First-principles data

1. isolated neutral Mn–In atom pair, state: lowest found, energy reference: free atoms: scalar-relativistic ωB97M-V (remark: not checked against measurements) interatomic potential energy U(r) at r = 0.3 Å 7874.0 eV, interatomic potential energy U(r) at r = 0.35 Å 5300.8 eV, interatomic potential energy U(r) at r = 0.4 Å 3700.9 eV, interatomic potential energy U(r) at r = 0.45 Å 2673.0 eV, interatomic potential energy U(r) at r = 0.5 Å 1971.1 eV, interatomic potential energy U(r) at r = 0.6 Å 1057.9 eV